Task: estimate the DFT-HSE06 result for Ga5InN4As2 (space group Cm, monoclinic).
Answer: density of states within about 0.4 eV of the Fermi energy 0.034 states/eV per atom

Task: estimate the DFT-r2SCAN result for a neutral missing S atom (VS) in Cu3AsS4 (space group P-43m, cubic) (32-site supercell).
Answer: density of states within about 0.4 eV of the Fermi energy 0.325 states/eV per atom

Q: What does DFT-PBEsol give for Mg at the Ga position (MgGa) (site 1 of 4) in Ga4PSb3 (space group R3m, rhombohedral) (1 out of 16)?
A: The density of states within about 0.4 eV of the Fermi energy is 0.138 states/eV per atom.

Q: What does DFT-PBEsol give for Cd at the Hg position (CdHg) in SnHgAg2Se2Te2 (space group Fmm2, orthorhombic) (1 out of 4)?
A: The density of states within about 0.4 eV of the Fermi energy is 0.164 states/eV per atom.

Q: What does rev-vdW-DF2 give for the Y-Ru-Ga compound YRuGa (space group P-6m2, hexagonal)?
A: The density of states within about 0.4 eV of the Fermi energy is 0.685 states/eV per atom.

Task: estimate the r2SCAN+rVV10 result for a neutral missing S atom (VS) (site 1 of 2) in Mo3NbS2Se6 (space group P3m1, trigonal) (36-site supercell).
Answer: density of states within about 0.4 eV of the Fermi energy 0.279 states/eV per atom

Q: What does DFT-HSE06 give for Co substituting for Rh in V6RhPt (space group Pm-3) (1 in 4)?
A: The density of states within about 0.4 eV of the Fermi energy is 0.742 states/eV per atom.

Q: What does PBEsol+SOC give for ZrFeNiSi2 (zirconium iron nickel silicide) (space group I-4m2, tetragonal)?
A: The density of states within about 0.4 eV of the Fermi energy is 0.632 states/eV per atom.

Q: What does DFT-PBEsol give for neutral antisite Sc on the In sublattice (ScIn) (site 2 of 2) in Sc-Ni-In compound Sc4NiIn3 (space group P4/mmm, tetragonal) (32-site supercell) (remark: doubtful: the cells may be in different spin or electronic states, so their differences needn't come from the stated change)?
A: The density of states within about 0.4 eV of the Fermi energy is 0.764 states/eV per atom, the spin polarisation in the vicinity of the Fermi level is 1.27 %, the total spin moment ms of the cell is 0.524 μ_B and the largest single-site spin moment (m_max) is 0.309 μ_B.

Task: estimate the DFT-PBEsol result for Au substituting for Hg in Pd5HgP (space group P4/mmm) (1 in 4).
Answer: density of states within about 0.4 eV of the Fermi energy 0.463 states/eV per atom

Task: estimate the r2SCAN+SOC result for Bi substituting for Sn in SnTe2 (space group P63mc) (1 in 8).
Answer: density of states within about 0.4 eV of the Fermi energy 0.464 states/eV per atom

Q: What does HSE12 give for Pd at the Au position (PdAu) in Y-Au compound Y2Au (space group Pnma, orthorhombic) (1 out of 8)?
A: The density of states within about 0.4 eV of the Fermi energy is 0.605 states/eV per atom.

Q: What does SCAN+rVV10 give for a neutral Y interstitial in Y5Au2Sb (space group I4/mcm) (32-atom cell)?
A: The density of states within about 0.4 eV of the Fermi energy is 0.739 states/eV per atom.

Task: estimate the DFT-HSE06 result for Br substituting for Te in Pd2Te3 (space group R-3c) (1 in 18).
Answer: density of states within about 0.4 eV of the Fermi energy 0.434 states/eV per atom

Q: What does r2SCAN+SOC give for Sb substituting for Sn in Zr6AuSn (space group Pm-3) (1 in 4)?
A: The density of states within about 0.4 eV of the Fermi energy is 0.790 states/eV per atom.

Task: estimate the OFR2 result for Pd at the Ta position (PdTa) (3-fold site) in epsilon-tantalum mononitride (space group P-62m, hexagonal) (1 out of 18).
Answer: density of states within about 0.4 eV of the Fermi energy 0.213 states/eV per atom

Task: estimate the DFT-HSE06 result for fcc vanadium dihydride.
Answer: density of states within about 0.4 eV of the Fermi energy 0.390 states/eV per atom

Task: estimate the N12 result for Ge at the Al position (GeAl) in In-Al compound In5Al (space group Fmmm, orthorhombic) (1 out of 4).
Answer: density of states within about 0.4 eV of the Fermi energy 0.448 states/eV per atom

Task: estimate the r2SCAN+D3(BJ) result for a neutral missing S atom (VS) (site 1 of 6) in HfTaSnS6 (hafnium tantalum tin sulfide) (space group P3m1, trigonal) (36-site supercell).
Answer: density of states within about 0.4 eV of the Fermi energy 0.334 states/eV per atom

Q: What does SCAN give for orthorhombic platinum silicide (space group Pnma, orthorhombic)?
A: The density of states within about 0.4 eV of the Fermi energy is 0.239 states/eV per atom.

Q: What does DFT-HSE06 give for Ni at the Co position (NiCo) (site 1 of 3) in U-Co compound UCo3 (space group C2/m, monoclinic) (1 out of 27)?
A: The density of states within about 0.4 eV of the Fermi energy is 0.732 states/eV per atom.

Q: What does HISS give for the Pt-Zn compound PtZn3 (space group Pm-3m, cubic)?
A: The density of states within about 0.4 eV of the Fermi energy is 0.224 states/eV per atom.

Task: estimate the DFT-PBEsol result for Ba3Pd4Zn4 (space group I-42m).
Answer: density of states within about 0.4 eV of the Fermi energy 0.551 states/eV per atom

Task: estimate the OFR2 result for Sn at the Au position (SnAu) in purple plague (AuAl2) (7.69% Sn-doped).
Answer: density of states within about 0.4 eV of the Fermi energy 0.259 states/eV per atom